{"formula": "GeH₃K", "sg": "P2₁/m", "xc": "r²SCAN+D3(BJ)-ATM", "mean electronic relative permittivity": 3.628, "long-wavelength refractive index (mean over directions)": 1.905}
{"formula": "Cl₂LiTl", "sg": "Cmcm", "case": "(010) in-plane biaxial strain of -1.5%", "xc": "SOGGA", "mean electronic relative permittivity": 3.756, "long-wavelength refractive index (mean over directions)": 1.938}
{"formula": "Mg3Zn4O7", "sg": "R3m", "case": "+1% biaxial strain in the (0001) plane", "xc": "r²SCAN+D3(BJ)-ATM", "mean electronic relative permittivity": 3.634, "long-wavelength refractive index (mean over directions)": 1.906}
{"formula": "Ag₂Br₅ClNa₄", "sg": "Cmmm", "xc": "DFT-PBEsol", "mean electronic relative permittivity": 3.802, "long-wavelength refractive index (mean over directions)": 1.950}
{"formula": "BrCl₅Rb₂Ti", "sg": "I4mm", "xc": "DFT (r2SCAN)", "mean electronic relative permittivity": 3.204, "long-wavelength refractive index (mean over directions)": 1.790, "birefringence (extraordinary less ordinary index)": 0.040}
{"formula": "SSeTeZn₃", "sg": "Cc", "xc": "DFT (r2SCAN)", "mean electronic relative permittivity": 6.638, "long-wavelength refractive index (mean over directions)": 2.576}
{"formula": "InAlPAs", "sg": "P3m1", "xc": "r²SCAN+D4", "mean electronic relative permittivity": 8.885, "long-wavelength refractive index (mean over directions)": 2.981}
{"formula": "AgAlCaMgS₄", "sg": "I4̄", "xc": "r²SCAN+D3(BJ)", "mean electronic relative permittivity": 4.396, "long-wavelength refractive index (mean over directions)": 2.097, "birefringence (extraordinary less ordinary index)": -0.087}
{"formula": "AgAlSTe", "sg": "I2₁2₁2₁", "xc": "DFT (r2SCAN)", "mean electronic relative permittivity": 6.463, "long-wavelength refractive index (mean over directions)": 2.542}
{"formula": "AgBa₂CuF₂Te₂", "sg": "P4̄m2", "case": "under 1 GPa", "xc": "DFT-PBEsol", "remark": "doubtful", "mean electronic relative permittivity": 6.866, "long-wavelength refractive index (mean over directions)": 2.620}
{"formula": "GaOPZn", "sg": "Pca2₁", "xc": "DFT-PBEsol", "remark": "doubtful", "mean electronic relative permittivity": 8.449, "long-wavelength refractive index (mean over directions)": 2.907}
{"formula": "Rb2Be2BrCl5", "sg": "Cm", "xc": "DFT-PBEsol", "mean electronic relative permittivity": 2.617, "long-wavelength refractive index (mean over directions)": 1.618}